Calculated properties

Formula & System & Theory & Remark & Result \\
\hline
thermal ALD of Ir on Ir(111) from IrCp(CO)2, then NH3 & doses: 10 Pa for 2 s then 100 Pa for 10 s, with 5 s purges & a mean-field microkinetic model on RPBE//rev-vdW-DF2 (worse than guessing on published processes) & this model missed its lab check; the precursor already loosens a ligand as it lands; the model has no sink for the precursor's carbon, so any that stays limits growth; no growth of Ir, with solid C favoured; that may be false, as this functional puts deposition too far uphill & net per-cycle Ir growth at 200 °C 0.00 atoms/nm²; net per-cycle Ir growth at 300 °C 0.00 atoms/nm²; net per-cycle Ir growth at 400 °C 0.00 atoms/nm² \\
AB-type thermal ALD of IrSi (A = Ir(CH$_{2}$CHCH$_{2}$)$_{3}$, B = SiH$_{3}$Cl) on Si-terminated IrSi(011) (cell axes b < a < c) & doses: 10 Pa for 2 s then 100 Pa for 10 s, with 5 s purges & a mean-field microkinetic model on r²SCAN+rVV10//rev-vdW-DF2 (worse than guessing on published processes) & this model missed its lab check; growth from the precursor alone may be false; the model has no sink for the precursor's carbon, so any that stays limits growth; some by-products' volatility is assumed; no growth of IrSi, with solid C favoured; that may be false, as this functional puts deposition too far uphill & net per-cycle Ir growth at 100 °C 0.00 atoms/nm²; net per-cycle Si growth at 100 °C 0.00 atoms/nm² \\